* pentatitanium trisilicide (#193), Mg-for-Si substitution (Mg(Si)), rich limits set by the pure elements or spontaneous vacancies, ignoring other compounds: optB86b-vdW on r²SCAN geometries (remark: not checked against measurements) solution energy of Mg under Ti-rich conditions, relative to bulk Mg 1.45 eV, solution energy of Mg under Si-rich conditions, relative to bulk Mg 3.52 eV
* palladium silicide (#189), Ca-for-Si substitution (Ca(Si)), the lowest of the inequivalent sites, rich limits set by the pure elements or spontaneous vacancies, ignoring other compounds: RPBE on r²SCAN geometries (remark: not checked against measurements) solution energy of Ca under Pd-rich conditions, relative to bulk Ca -1.16 eV, solution energy of Ca under Si-rich conditions, relative to bulk Ca 0.82 eV
* ZrSi2 (Cmcm), interstitial Sn: RPBE on r²SCAN geometries (remark: not checked against measurements; it pushes an atom of Si off its site) E_sol(Sn) vs. bulk Sn 3.84 eV
* interstitial Pd in amorphous WSi2, relaxed from the largest voids, mean over sites: PBEsol on r²SCAN geometries (remark: not checked against measurements; a learned potential made the glass) solution energy with bulk palladium as the reference state -1.25 eV
* zirconium diboride (#191), Cl bound to the B vacancy, Cl next to 3 B and 6 Zr, including the vacancy's formation, Cl taken from Cl2 gas, removed B referred to the pure element: PBEsol on rescaled r²SCAN geometries (remark: not checked against measurements) energy of solution ΔE_sol (ZPE not included) 7.33 eV, solution energy including r2SCAN zero-point energy 7.35 eV
* dimolybdenum nitride (#141), Sb-for-Mo substitution (Sb(Mo)): PBEsol on r²SCAN geometries (remark: not checked against measurements; the host's order may not be its lowest; the perfect host can distort, which makes this less sure) defect formation energy of dissolved Sb, chemical potentials fixed by bulk Sb and bulk Mo 2.80 eV
* W2C (P-31m), Sb on C's site, the lowest of the inequivalent sites: optB86b-vdW on r²SCAN geometries (remark: not checked against measurements) heat of solution of antimony (references: bulk Sb, diamond-phase carbon) 7.31 eV
* interstitial V in amorphous TiB2, relaxed from the largest voids, mean over sites: PBEsol on r²SCAN geometries (remark: not checked against measurements; a learned potential made the glass; the glass settled further at some sites) solution energy with bulk vanadium as the reference state -1.24 eV
* tantalum nitride (#187), interstitial Br atom (Br(i)), most stable site, Br takes a site of N and pushes that atom out, Br next to 6 N and 6 Ta, host N displaced off the lattice sites, Br taken from HBr with release of H2: r²SCAN (remark: not checked against measurements; the small cell strains the interstitial, raising its energy) energy of solution ΔE_sol (ZPE not included) 12.33 eV, E_sol (with ZPE) 12.36 eV
* Nb4N3 (#139), Ir-for-Nb substitution (Ir(Nb)), the lowest of the inequivalent sites: RPBE on r²SCAN geometries (remark: not checked against measurements) defect formation energy of dissolved Ir, chemical potentials fixed by bulk Ir and bulk Nb 3.07 eV
* extra Ga atom in amorphous SiOₓ with x = 1.75, charge 0, mean over cells' lowest sites: PBEsol on r²SCAN geometries (remark: not checked against measurements; the glass is a bond-switching model) solution energy with bulk gallium as the reference state 2.25 eV, dissolution energy with respect to a free Ga atom -0.82 eV
* interstitial Mo in amorphous MgSiO3, charge +2, Fermi level at mid-gap, mean over cells' lowest sites: DD-PBE0 on r²SCAN geometries (remark: not checked against measurements; a learned potential made the glass; the glass settled further in some cells) dissolution energy with respect to a free Mo atom -3.40 eV
* NbAl3 (I4/mmm), Sc on Nb's site: optB86b-vdW on r²SCAN geometries (remark: not checked against measurements) defect formation energy of dissolved Sc, chemical potentials fixed by bulk Sc and bulk Nb 0.40 eV
* IrAl (#221), W-for-Al substitution (W(Al)): RPBE on r²SCAN geometries (remark: not checked against measurements; may not be converged with the cell's size) defect formation energy of dissolved W, chemical potentials fixed by bulk W and bulk Al 3.82 eV
* hafnium diboride (#191), vanadium-for-Hf substitution: PBEsol on r²SCAN geometries (remark: not checked against measurements; may not be converged with the cell's size) defect formation energy of dissolved V, chemical potentials fixed by bulk V and bulk Hf 1.72 eV
* an extra Ir atom in amorphous Y2O3, charge +2, Fermi level at mid-gap, mean over cells' lowest sites: DD-PBE0 on r²SCAN geometries (remark: not checked against measurements; a learned potential made the glass; the glass settled further in some cells) dissolution energy with respect to a free Ir atom -5.12 eV
* molybdenum monocarbide (#187), interstitial F atom (F(i)), most stable site, F next to 3 Mo and 6 C, F taken from F2 gas: r²SCAN (remark: not checked against measurements) energy of solution ΔE_sol (ZPE not included) 1.99 eV, E_sol (with ZPE) 2.08 eV
* CuAl2 (I4/mcm), Cd on Cu's site, rich limits set by the pure elements or spontaneous vacancies, ignoring other compounds: PBEsol on r²SCAN geometries (remark: not checked against measurements) solution energy of Cd under Cu-rich conditions, relative to bulk Cd 1.60 eV, solution energy of Cd under Al-rich conditions, relative to bulk Cd 1.08 eV
* RuAl (Pm-3m), Zr on Al's site, rich limits set by the pure elements or spontaneous vacancies, ignoring other compounds: PBEsol on r²SCAN geometries (remark: not checked against measurements) solution energy of Zr under Ru-rich conditions, relative to bulk Zr -1.28 eV, solution energy of Zr under Al-rich conditions, relative to bulk Zr -0.02 eV
* Ti2AlN (#194), O bound to the Ti vacancy, O next to 3 Al and 1 Ti, including the vacancy's formation, O taken from H2O with release of H2, removed Ti referred to the pure element: PBEsol on rescaled r²SCAN geometries (remark: not checked against measurements) energy of solution ΔE_sol (ZPE not included) 2.71 eV, solution energy including r2SCAN zero-point energy 2.50 eV
* cobalt disilicide (#225), Nb-for-Si substitution (Nb(Si)): optB86b-vdW on r²SCAN geometries (remark: not checked against measurements) defect formation energy of dissolved Nb, chemical potentials fixed by bulk Nb and bulk Si 0.49 eV
* Ta5N6 (P63/mcm), In on N's site: PBEsol on r²SCAN geometries (remark: not checked against measurements) solution energy of In relative to bulk In and N2 6.01 eV
* interstitial Ge in amorphous ZrO2, charge +4, Fermi level at mid-gap, mean over cells' lowest sites: r²SCAN (remark: not checked against measurements; a learned potential made the glass) solution energy with bulk germanium as the reference state -0.25 eV, dissolution energy with respect to a free Ge atom -4.13 eV
* hafnium carbide (#225), Sn-for-Hf substitution (Sn(Hf)), rich limits set by the pure elements or spontaneous vacancies, ignoring other compounds: r²SCAN (remark: not checked against measurements) solution energy of Sn under Hf-rich conditions, relative to bulk Sn 5.23 eV, solution energy of Sn under C-rich conditions, relative to bulk Sn 3.78 eV